We ran DFT-r2SCAN on Tb3FeAlS7 (P63) and found that its 5d orbital population per Tb atom (occupied states) is 1.8, its 3d orbital population per Fe atom (occupied states) is 6.4, its iron 3d band centre (filled states only, valence band top at zero) is -3.24 eV, its 3p orbital population per Al atom (occupied states) is 1.6, its 3p orbital population per S atom (occupied states) is 4.8 and its sulfur 3p band centre (filled states only, valence band top at zero) is -3.31 eV.
When orthorhombic Na2 P1 Pd1 (Cmcm, #63) is calculated with DFT-r2SCAN, the DOS(EF) is 0.51 per eV per atom.
We ran r2SCAN+rVV10 on triclinic Br5 Cu2 Li2 (P-1, #2) and found that its density of states effective mass of holes is 5.1 m0, its effective density of states in the valence band at 300 K is 2.9e+20 cm⁻³ and its energy separation to the next valence band of the same spin is 0.05 eV.
When AgVP2O7 (P21/c) is calculated with r2SCAN+U, the n-type DOS effective mass is 13 m0, the conduction-band effective DOS at 300 K is 1.2e+21 cm⁻³, the gap to the next-higher conduction band in the same spin channel is 0.00 eV, the spin splitting between the conduction band edges is 1.28 eV, the mh* is 8.6 m0 and the density of states effective mass of holes is 6.1 m0.